Simulation summary

According to DFT-PBE, cubic InAs (F-43m, No. 216) has a unit-cell edge length a of 6.186 Å. In experiments on it, a = 6.06 Å (unstrained).